Calculated properties

Within rev-vdW-DF2, the Si-terminated HfSi(210) slab (bulk axes b < c < a) with adsorbed cyclic C(CH3)CH2CH2CHCH is found to have a shortest bond from adsorbate C to surface Hf of 2.51 Å, a shortest bond from adsorbate C to surface Si of 2.05 Å and a longest C-C bond length within the adsorbate of 1.55 Å.
Within ωB97X-D3(BJ), gaseous GaMe(vinyl)⁻ (singlet, anion of: methyl(vinyl)gallium) is found to have a Ga-C distance (center to ligand) of 2.091 Å and a C-Ga-C angle of 95 degrees.
Within ωB97M-V//ωB97X-D3(BJ), gaseous RuF2Cl2 (name: dichlorodifluororuthenium) (remark: not checked against measurements) is found to have an anion vertical detachment energy of 4.95 eV.
the aqueous cleavage of the Si-N bond of Si(NH2)2-NH in the ring Si(NH2)2NH(SiH2NH) (a cluster model of silicon nitride) by acid hydrolysis with H3O⁺ (3 further explicit waters, etchant at 1 mol/L, associative path) was studied in B3LYP-D4/C-PCM (remark: this method missed its lab check; probably overstates the barrier, as another protonated group would leave first; ωB97M-V's Si-N barriers are far below those from measured etch rates), where its Gibbs energy rise at 25 °C (between the two points that set ωB97M-V's barrier) equals 12.9 kJ/mol.
Within ωB97M(2)//PBE0-D3(BJ), the gas-phase reaction BMe2(NEt2) → BMe2(NHEt) + C2H4 (remark: not checked against measurements) is found to have an activation enthalpy at 298 K (one step) of 347.1 kJ/mol.
the monoanion [CrO3Cl]⁻ in water solution (four-coordinate tetrahedral, total spin 0) was studied in ωB97M-V/SMD//B3LYP-D4 with no outer waters, where its intrinsic atomic orbital charge on Cr equals 1.31 e, its intrinsic atomic orbital charge on the Cl ligand equals -0.47 e and its mean intrinsic atomic orbital charge per oxo ligand equals -0.61 e.
single Pd atom on S-deficient freestanding monolayer 1T-TiS2, with a closest pair of S atoms removed from the top and bottom surfaces (at the preferred binding site) was studied in r2SCAN+rVV10 (remark: the spin state depends on the k-mesh), where its Hirshfeld moment of Pd equals 0.00 μB and its net spin moment equals 1.76 μB.
O2 (one molecule) on hexagonal bilayer SiO2 (free-standing, no defects) (in the physisorbed state) was studied in HSE06-D3(BJ) on r2SCAN+rVV10 geometries, where its net spin moment equals 2 μB and its computed gap between the filled and empty levels at Γ (in a periodic sheet of 84 atoms) equals 5.24 eV.